DFT results

crystal & symmetry & case & theory & remark & result \\
\hline
MgO & Fm-3m & Na on Mg's site next to a vacancy of O, charge 0, spin 1/2, about C4v symmetry & PBEsol on HSE06 geometries & - & spin population summed over all Mg atoms 0.66 electrons; spin population summed over all Na atoms 0.10 electrons; spin population summed over all O atoms 0.24 electrons \\
monoclinic ZrO2 & P21/c & Mg on Zr's site next to Si on Zr's site, charge -1, spin 1/2, about C1 symmetry & PBEsol on HSE06 geometries & this charge is never the stable one & spin population summed over all Mg atoms 0.00 electrons; spin population summed over all O atoms 1.03 electrons; spin population summed over all Si atoms 0.00 electrons; spin population summed over all Zr atoms -0.03 electrons \\